HSE06 (partly with r²SCAN force constants) + T-matrix and Boltzmann transport gives substitutional Cd on the C site (Cd_C) in 3C-silicon carbide (charge state +1, 3 unpaired electrons, free-carrier scattering neglected, defect concentration 1 × 10²⁰ cm⁻³) (remark: the same calculation in r2SCAN missed its lab check on dopants that give free carriers; the defect's scattering is probably a little low; leaves out scattering by the defect's spin or reorientation; may not be converged in the phonon mesh; from a small supercell, whose images affect the defect strongly) a lattice thermal conductivity at 200 K of 224 W/(m K), a lattice thermal conductivity at 400 K of 157 W/(m K) and a lattice thermal conductivity at 600 K of 120 W/(m K).